DFT results

In the lab, SiO2 (quartz, P3121) at ambient pressure shows a band gap of 9.0 eV (approximate). r2SCAN predicts that silicon(IV) oxide (SiO₂) in R32, No. 155 (pressure: 10 GPa) has a calculated energy gap of 6.13 eV.
PBEsol predicts that the Mg-Ti-Ir-In compound MgTiIrIn in F4̄3m, No. 216 has a formation enthalpy of -0.42 eV/atom.
LDA predicts that the V-Co-Ga compound VCo₃Ga₂ in P4/mmm, No. 123 has a density of states within about 0.2 eV of the Fermi energy of 0.728 states/eV per atom.
rVV10 gives Bi₄Se₄I₃Cl in Cm, No. 8 a m_e* of 0.45 m₀.
PBEsol gives Zn₅CdS₄Se₂ in P3m1, No. 156 ([0001], [112̄0] shear strain component = +2.25%) (remark: without LO-TO splitting) a highest optical phonon frequency at Γ of 338 cm⁻¹.
In the lab, unstrained CaMnF6 (LiSbF6 type, R-3) shows a = 5.21, c = 14.13 Å and a density of 3.07 g/cm³ (powder, X-ray density). HSE06 gives CaMnF₆ (calcium manganese fluoride) in R3̄, No. 148 (under biaxial strain of +1% in the (0001) plane) an a-axis lattice constant of 5.609 angstrom, a lattice parameter c of 13.99 angstrom, a mass per unit volume of 2.731 g/cc, a mean nearest-neighbor separation of 1.857 angstrom, a minimum distance from F to its nearest neighbors of 1.799 angstrom and a maximum first-shell bond length around fluorine of 1.799 angstrom.
As measured, In2O3 (Ia-3) has a thermal conductivity of 10 W/(m K) (300 K). PBEsol gives diindium trioxide (In₂O₃) in R3m, No. 160 (remark: doubtful) a c-axis lattice thermal conductivity at 300 K of 5.255 W m-1 K-1.
SOGGA gives CaLa2Ir in R3m (at 6 GPa) a volume per atom of 29.5 Å3/atom.